Simulation summary

[BLYP] α-Bi2O3: longitudinal wave velocity vl = 2.65 km s⁻¹, transverse sound velocity = 1.62 km s⁻¹, Debye characteristic temperature = 194 K; vs expt.: Debye temperature = 316 K (α)
[BEEF-vdW] cubic CeB6 (Pm-3m): longitudinal wave velocity vl = 8.32 km s⁻¹, transverse sound velocity = 5.11 km s⁻¹, Debye characteristic temperature = 755 K; vs expt.: Debye temperature = 381 K (298 K, from elastic constants, derived from measured elastic constants)